When B-doped layered hexagonal GaN (8.33% of cation sites, layers held flat) (Ga₄₄B₄N₄₈ SQS supercell, one configuration, coherent with wurtzite (0001) at +1% biaxial strain) is calculated with PBEsol (remark: not checked against measurements), the energy referenced to the wurtzite film is 434.8 meV per formula unit.
When layered hexagonal (held flat) Al0.67Sc0.33N with B on 16.7% of the cation sites (clamped to the wurtzite phase's (0001) plane at +2% biaxial strain, one quasi-random Al24Sc16B8N48 cell) is calculated with r2SCAN+rVV10 (remark: not checked against measurements), the energy referenced to the wurtzite film is 208.6 meV per formula unit.